Calculated properties

r2SCAN gives CaIn2TiO6 (space group No. 146) a mean phonon frequency (Ca) of 241 cm-1, a mean phonon frequency (In) of 167 cm-1, a mean phonon frequency (Ti) of 301 cm-1 and a mean phonon frequency (O) of 417 cm-1.
r2SCAN predicts that Heusler Ru2TiSn (space group Fm-3m) has a rms displacement along one axis at 298 K (Ru) of 0.055 Å, a rms displacement along one axis at 298 K (Ti) of 0.062 Å and a rms displacement along one axis at 298 K (Sn) of 0.056 Å.